Calculated properties

Mo1 S4 Ti1 (space group P-6m2), Nb substituting for Ti (Nb_{Ti}), x_Nb = 25%; GFN1-xTB (tight binding) (remark: doubtful: it relaxed to a cell whose proportions differ from the given one's by over 8%); density of states within about 0.4 eV of the Fermi energy 0.424 states/eV per atom
Mo1 Ti4(001) surface (space group P2_1/m), film 8.0 angstroms in thickness; HISS; density of states within about 0.2 eV of the Fermi energy 0.957 states/eV per atom
Cr1 V4 W1 (space group P2/m); AM05; density of states within about 0.4 eV of the Fermi energy 1.189 states/eV per atom
Ag2 Ba1 Mg6 (space group P4/mmm), neutral Ag vacancy (V_{Ag}), 36 atoms per supercell; r²SCAN; mean radial shift ⟨Δr⟩ of the defect's first neighbours (negative if inward) 0.047 angstrom; maximum atomic displacement in the host lattice 0.234 angstrom
Cd2 Mg1 Te6 Zn3 (space group Pmm2), neutral Cd-on-Te antisite defect (Cd_{Te}) (site 3 of 6), 24 atoms per supercell; HSE06; theoretical widest gap in the density of states around E_F 1.189 eV; theoretical gap between the highest occupied and lowest unoccupied levels 0.000 eV
Al3 Cu2 Ir2 Ni1 (space group Cmm2), neutral Cu vacancy (V_{Cu}), 32-atom supercell, referenced to the pure elements; TM (remark: doubtful: it includes the strain energy of another functional's geometry); formation enthalpy 1.43 eV
AgCuSb (space group P4/nmm), As substituting for Sb, 1 in 8; PBEsol; ΔE_sub 0.17 eV
Ge1 O8 Zr3 (space group I-42m), Cu substituting for Zr (Cu_{Zr}) (4-fold site), 1 of 12 replaced; HSE06; theoretical widest gap in the density of states around E_F 3.013 eV; theoretical gap between the highest occupied and lowest unoccupied levels 2.434 eV; total magnetization of the cell 1 μ_B; largest atomic spin magnetic moment 0.818 μ_B
BaRh4Sn6 (space group I-42m), (001) surface, 4.8 Å film; HSE12s (remark: doubtful: it includes the strain energy of another functional's geometry); surface formation energy 1.06 J m⁻²
Al2 Ga1 Mg2 (space group P2/m); HSE06 (remark: doubtful: it includes the strain energy of another functional's geometry); E_form -0.02 eV per atom
Au2 Ba5 O8 (space group I4/mmm), neutral O vacancy (V_{O}), 30-atom supercell, referenced to the pure elements; r2SCAN+rVV10 (remark: doubtful: it includes the strain energy of another functional's geometry); formation enthalpy 2.72 eV
Ga1 H1 P1 Rb1 (space group P3m1); HSE06; mean atomic volume 21.6 Å³/atom
Ca5InSi2 (space group Fmmm), neutral Ca vacancy (7-fold site), 32-atom cell; r²SCAN (remark: doubtful: the average over energy may be far from the value at the Fermi level itself, and can even change the other way); density of states within about 0.4 eV of the Fermi energy 0.625 states/eV per atom
As4 Ba3 P2 Sr3 (space group P-62m), neutral interstitial Cu (Cu_{i}), 36 atoms per supercell; LDA; theoretical gap between the highest occupied and lowest unoccupied levels 0.000 eV
CrB-type scandium monosilicide; r2SCAN+D3(BJ)-ATM; density of states within about 0.4 eV of the Fermi energy 0.482 states/eV per atom
Cu2 Pd5 Sb1 (space group Fmmm), neutral Pd vacancy (V_{Pd}) (site 1 of 3), 32 atoms per supercell; OFR2; density of states within about 0.4 eV of the Fermi energy 0.560 states/eV per atom
Cr2 Nb2 V3 (space group C2/m); r²SCAN; density of states within about 0.4 eV of the Fermi energy 1.130 states/eV per atom
Co2 La1 P1 Si1 (space group I4mm); r²SCAN; E_form -0.85 eV per atom
Ca1 Hf3 N4 (space group P6_3/mmc), Cd substituting for Ca (Cd_{Ca}), 1 of 6 replaced; MGGAC; density of states within about 0.4 eV of the Fermi energy 0.230 states/eV per atom
Ga1 In5 P1 Sb5 (space group Cm), Cd substituting for In (Cd_{In}) (site 1 of 5), 1 of 15 replaced; r²SCAN; a-axis length 14.91 angstrom; cell parameter along the b axis 4.485 angstrom; c lattice constant 12.80 angstrom; average distance from the impurity site to the 4 nearest atoms 2.808 angstrom; relative change in volume per atom -0.672 %
Ni2AlO4 (space group I41/amd), neutral Al vacancy, 28-atom cell; HSE06; density of states within about 0.4 eV of the Fermi energy 0.103 states/eV per atom; spin polarization near the Fermi level 100 %; total magnetization of the cell 9 μ_B; largest atomic spin magnetic moment 1.374 μ_B
Pt1 Rh3 (space group Pm-3m), Au substituting for Rh (Au_{Rh}), 1 of 24 replaced; r²SCAN; ΔE_sub 0.62 eV
Ge1 Pd2 Si1(110) surface (space group P4mm), film 19.3 angstroms in thickness; HISS; density of states within about 0.2 eV of the Fermi energy 0.192 states/eV per atom
Hg4 S3 Se1 (space group Pm); r2SCAN+D3(BJ); mass density 7.973 g/cm^3; nearest-neighbor distance averaged over all atoms 2.393 angstrom; a-axis length 4.321 angstrom; cell parameter along the b axis 6.460 angstrom; c lattice constant 7.294 angstrom; β (conventional cell) 90.02 degrees